| Formula | Symmetry | Theory | Enthalpy of formation [eV atom⁻¹] |
|---|---|---|---|
| Ba-Mg-Ag compound BaMg₃Ag₂ | P6/mmm, No. 191 | PET-OMat-S (machine-learned potential) | -0.22 |